compound & symmetry & system & theory & remark & energy of formation [eV/atom] & measured \\
\hline
Zr3Ta3Al2 & R32 & - & hybrid DFT (HSE06) & doubtful: it includes the strain energy of another functional's geometry & -0.11 & - \\
tetragonal PdPtCo₂Si₂ & P4̄m2, no. 115 & - & DFT (PBEsol) & - & -0.50 & - \\
hexagonal MoNiAs₂ & P6₃/mmc, no. 194 & - & rSCAN & doubtful: it includes the strain energy of another functional's geometry & -0.33 & - \\
cubic RhSr₂ & Fm3̄m, no. 225 & - & hybrid DFT (HSE06) & doubtful: it includes the strain energy of another functional's geometry & -0.15 & - \\
B2 PdAl & Pm-3m & - & RPA@r2SCAN & - & -0.90 & PdAl (phase not stated): formation enthalpy = -180 kJ/mol \\
LaGaSe2 & Pmn21 & - & MS-PBEl & doubtful: it includes the strain energy of another functional's geometry & -1.38 & - \\
orthorhombic ZnCdCa₂Se₂S₂ & Pmm2, no. 25 & 1/1 SL & SOGGA & - & -1.11 & - \\
monoclinic BiTaO₄ (bismuth tantalate) & P2/c, no. 13 & - & MS2 & doubtful: it includes the strain energy of another functional's geometry & -2.19 & - \\
SnGeSi2C2 & Pmm2 & 2 + 2 superlattice & PET-OMat-S (machine-learned potential) & - & 0.47 & - \\
Mo2CoNi & Pmm2 & - & AM05 & doubtful: it includes the strain energy of another functional's geometry & -0.04 & - \\
trigonal AgRh₂ & P3̄m1, no. 164 & - & DFT (PBEsol) & - & 0.16 & - \\
La2Pd2Ag & Cmmm & - & PET-OMat-S (machine-learned potential) & - & -0.68 & - \\
tetragonal Ni₂ZrSiGe & I4mm, no. 107 & 3/3 SL & DFT (r2SCAN) & - & -0.72 & - \\
tetragonal Cu₂NiCoLa₂Si₄ & P4mm, no. 99 & 1/1 SL & PET-OMat-S (machine-learned potential) & - & -0.66 & - \\
monoclinic RuFeLa₂Ge₂ & P2₁/m, no. 11 & 2/2 SL & DFT (r2SCAN) & - & -0.54 & - \\
orthorhombic SnCr₅ & Cmmm, no. 65 & - & AM05 & doubtful: it includes the strain energy of another functional's geometry & 0.17 & - \\
tetragonal Ru₂PtNiBa₂Ge₄ & P4̄m2, no. 115 & 1/1 SL & TM & doubtful: it includes the strain energy of another functional's geometry & -0.55 & - \\
tetragonal Ga₃P₂As & I4̄m2, no. 119 & - & DFT (r2SCAN) & - & -0.49 & - \\
tetragonal InAlPt & P4/mmm, no. 123 & 2/2 SL & hybrid DFT (HSE06) & - & -0.80 & - \\
2H-AlAuO₂ & P6₃/mmc, no. 194 & - & RPA@r2SCAN & - & -1.81 & - \\
orthorhombic Zr₃SiC & Cmcm, no. 63 & - & PET-OMat-S (machine-learned potential) & - & -0.84 & - \\
orthorhombic Ga₂Co₃Mn & Cmmm, no. 65 & - & SCAN+rVV10 & doubtful: it includes the strain energy of another functional's geometry & -0.25 & - \\
AlB2-type niobium diboride & P6/mmm, no. 191 & - & DFT (r2SCAN) & - & -0.76 & formation enthalpy = -60 kcal/mol (298 K) \\
orthorhombic LaAsTe & Pnma, no. 62 & - & DFT (r2SCAN) & - & -1.48 & - \\